| crystal | case | method | remark | energy of the transition state relative to the neutral passivated site alone and an electron at the conduction edge of Si0.75Ge0.25 [eV] |
|---|---|---|---|---|
| a Si dangling bond (backed by two Si and one O) near the interface of SiO2 on Si0.75Ge0.25(001) strained to Si | 0.7 Å into the Si0.75Ge0.25 from interface 2, total charge -1, reaction: Si-H → bare Si + H in a nearby bond | HISS | one path at one site in one model; more than one step, with one saddle converged; the same calculation in HSE06 missed its lab check | 3.44 |